First-principles data

compound; space group; method; result
Re2O4Cl5; P-1; r²SCAN+rVV10; "density of states effective mass for electrons 19 m_0; conduction band effective density of states Nc at 300 K 2.1e+21 cm^-3; gap to the next-higher conduction band in the same spin channel 0.02 eV; valence-band hole effective mass 49 m_0; hole DOS mass mdh 18 m_0; Nv at 300 K 1.9e+21 cm^-3"
Cu2Fe3Sb(PO4)6; P1; r²SCAN+U; "density of states effective mass for electrons 7.3 m_0; conduction band effective density of states Nc at 300 K 4.9e+20 cm^-3; gap to the next-higher conduction band in the same spin channel 1.80 eV; separation between the spin-up and spin-down conduction band minima 0.53 eV; valence-band hole effective mass 12 m_0; hole DOS mass mdh 5.6 m_0"
CdZnO2; Pmn21; r²SCAN; "density of states effective mass for electrons 0.099 m_0; conduction band effective density of states Nc at 300 K 7.8e+17 cm^-3; ΔE to next CB 4.14 eV; valence-band hole effective mass 1.7 m_0; hole DOS mass mdh 2.6 m_0; Nv at 300 K 1e+20 cm^-3"
CeAg2Br8; C2/m; r²SCAN+rVV10; "density of states effective mass for electrons 29 m_0; conduction band effective density of states Nc at 300 K 3.9e+21 cm^-3; ΔE to next CB 0.08 eV; valence-band hole effective mass 1.9 m_0; intralayer hole effective mass 1.5 m_0; hole DOS mass mdh 4.9 m_0"
K3NdHo2S6; C2/m; r²SCAN+rVV10; "density of states effective mass for electrons 1.4 m_0; conduction band effective density of states Nc at 300 K 4.1e+19 cm^-3; ΔE to next CB 0.46 eV; valence-band hole effective mass 0.89 m_0; hole DOS mass mdh 1.6 m_0; Nv at 300 K 5.3e+19 cm^-3"
Ba4PSe2Cl; P2/m; r²SCAN+rVV10; "density of states effective mass for electrons 0.54 m_0; conduction band effective density of states Nc at 300 K 1e+19 cm^-3; ΔE to next CB 0.00 eV; valence-band hole effective mass 0.76 m_0; hole DOS mass mdh 1.0 m_0; Nv at 300 K 2.6e+19 cm^-3"
Tl2NbSCl5; I4mm; r²SCAN+rVV10; "density of states effective mass for electrons 2.1 m_0; conduction band effective density of states Nc at 300 K 7.5e+19 cm^-3; ΔE to next CB 0.34 eV; valence-band hole effective mass 0.94 m_0; hole DOS mass mdh 1.5 m_0; Nv at 300 K 4.5e+19 cm^-3"
Sm3IrO7; Pm; r²SCAN; "density of states effective mass for electrons 7.0 m_0; conduction band effective density of states Nc at 300 K 4.6e+20 cm^-3; gap to the next-higher conduction band in the same spin channel 0.19 eV; valence-band hole effective mass 6.4 m_0; hole DOS mass mdh 8.2 m_0; Nv at 300 K 5.9e+20 cm^-3"
LiTl2MoF6; Fm-3m; r²SCAN+U; "density of states effective mass for electrons 0.67 m_0; conduction band effective density of states Nc at 300 K 1.4e+19 cm^-3; gap to the next-higher conduction band in the same spin channel 1.27 eV; separation between the spin-up and spin-down conduction band minima 0.17 eV; valence-band hole effective mass 7.7 m_0; hole DOS mass mdh 17 m_0"
BaSnTeO6; P-31c; r²SCAN; "density of states effective mass for electrons 0.47 m_0; conduction band effective density of states Nc at 300 K 8.1e+18 cm^-3; ΔE to next CB 0.58 eV; valence-band hole effective mass 6.3 m_0; hole DOS mass mdh 16 m_0; Nv at 300 K 1.7e+21 cm^-3"
CsAgThSe3; Cmcm; r²SCAN+rVV10; "density of states effective mass for electrons 1.3 m_0; conduction band effective density of states Nc at 300 K 3.9e+19 cm^-3; ΔE to next CB 0.01 eV; valence-band hole effective mass 0.97 m_0; hole DOS mass mdh 1.6 m_0; Nv at 300 K 5.3e+19 cm^-3"
Ba2CuMoO6; C2/m; r²SCAN; "density of states effective mass for electrons 21 m_0; conduction band effective density of states Nc at 300 K 2.4e+21 cm^-3; gap to the next-higher conduction band in the same spin channel 0.60 eV; valence-band hole effective mass 3.0 m_0; hole DOS mass mdh 4.9 m_0; Nv at 300 K 2.7e+20 cm^-3"
K2LiNp3S8; P1; r²SCAN+rVV10; "density of states effective mass for electrons 5.1 m_0; conduction band effective density of states Nc at 300 K 2.9e+20 cm^-3; gap to the next-higher conduction band in the same spin channel 0.16 eV; separation between the spin-up and spin-down conduction band minima 1.08 eV; valence-band hole effective mass 4.5 m_0; hole DOS mass mdh 2.5 m_0"
Sr2NF; Fd-3m; r²SCAN; "density of states effective mass for electrons 0.41 m_0; conduction band effective density of states Nc at 300 K 6.5e+18 cm^-3; ΔE to next CB 0.44 eV; valence-band hole effective mass 12 m_0; hole DOS mass mdh 21 m_0; Nv at 300 K 2.4e+21 cm^-3"
TlNp(SO4)2; C2/m; r²SCAN; "density of states effective mass for electrons 31 m_0; conduction band effective density of states Nc at 300 K 4.2e+21 cm^-3; gap to the next-higher conduction band in the same spin channel 0.30 eV; separation between the spin-up and spin-down conduction band minima 0.77 eV; valence-band hole effective mass 29 m_0; hole DOS mass mdh 14 m_0"
BaSr4U3O14; Cmce; r²SCAN; "density of states effective mass for electrons 25 m_0; conduction band effective density of states Nc at 300 K 3.1e+21 cm^-3; ΔE to next CB 0.00 eV; valence-band hole effective mass 3.9 m_0; hole DOS mass mdh 3.8 m_0; Nv at 300 K 1.8e+20 cm^-3"